Calculated properties

DFT-PBEsol gives the (11-22) surface of Pr2Ir3Al in P63/mmc a γ<sub>surf</sub> of 1.7 J m⁻².
DFT (r2SCAN) gives the (01-1) face of Li<sub>5</sub>Nb<sub>6</sub>O<sub>18</sub> (lithium niobium oxide) in P1 (remark: may be polar) a γ<sub>surf</sub> of 1.0 J m⁻².